According to r2SCAN+D4, ClPtTe in P-1 (treated as non-magnetic) has a formation energy of -0.47 eV per atom.
At the HSE06 level, ordered Mg0.5Cd0.5Te in I-42d shows a theoretical least direct gap of 2.45 eV.
At the HSE06 level, RbFeO2 in I-42d shows a net magnetic moment of 0.00 μB per atom.
At the r2SCAN+U level, O6Sr2VW in P21/c shows a largest atomic moment of 1.50 μB, a magnetisation of 0.00 T and a lead of parallel spins over the best other order of -73 meV per magnetic atom.
At the r2SCAN level, Sc2Rh5AgB2 in Cmmm shows a theoretical band gap of 0.00 eV.
At the r2SCAN level, BeH3Li in P-1 shows a formation energy of -0.25 eV per atom.
According to r2SCAN+rVV10, Cu2PdCl4 in C2/m has a formation energy of -0.65 eV per atom.
According to r2SCAN, spinel CdCr2Se4 in Fd-3m has a largest atomic moment of 2.96 μB and a magnetisation of 0.44 T. Experimentally, it has a saturation magnetisation of 0.448 T (spinel, 4.2 K).
At the r2SCAN level, YZrBi in I4/mmm shows a volume of 26.6 Å³ per atom.
At the PBE level, NaMn6Ge6 in P6/mmm shows a density of 6.94 g/cm³, a cohesive energy of 3.71 eV/atom and a states at Fermi level of 0.52 per eV per atom.
According to DD-RSH-CAM with spin-orbit coupling, InTeCl in P21/c has a theoretical band gap of 2.87 eV.
At the r2SCAN+U level, F2O3V3 in C2/c shows a theoretical band gap of 0.86 eV.
At the r2SCAN level, ordered Be3As1.5P0.5 in P42/nmc shows a net magnetic moment of 0.00 μB per atom.
At the r2SCAN level, filled skutterudite Fe4GdP12 shows a net magnetic moment of 0.37 μB per atom.
At the r2SCAN+rVV10 level, ZrNiCuAl in F-43m shows a density of 6.96 g/cm³, an energy above competing phases of 10 meV/atom, a cohesive energy of 5.20 eV/atom and a states at Fermi level of 0.39 per eV per atom.
At the r2SCAN+U level, Co2NiO6 in C2/m shows a theoretical band gap of 1.35 eV.